orthorhombic Al5As3O3 (No. 25) | DFT (PBEsol) (remark: without LO-TO splitting) | highest Γ-point phonon frequency 1054 cm^-1
orthorhombic TaNb2W2Ti (No. 65) | DFT (r2SCAN) | calculated bandgap energy 0.0 eV
CaVO2H (P4/mmm) | DFT (PBEsol) (remark: not the ground state; doubtful) | volume 10 Å³ per atom
trigonal MgCd2S3 (No. 156), biaxial ε_∥ = +2.4%, (0001) plane | DFT (PBEsol) | conduction-band effective mass 0.15 m0
W2SiGe (Pmmm) | hybrid DFT (HSE06) | bulk modulus K 226 GPa
TiNb3Co4Ni2Al2 (Cm) | SevenNet-l3i5 (machine-learned potential) | volume 13 Å³ per atom
InAl5As6 (C222) | hybrid DFT (HSE06) | calculated smallest direct gap 2.153 eV
MnRuBi4 (P2/m) | DFT (PBEsol) (remark: not the ground state; without LO-TO splitting) | highest Γ-point phonon frequency 229 cm^-1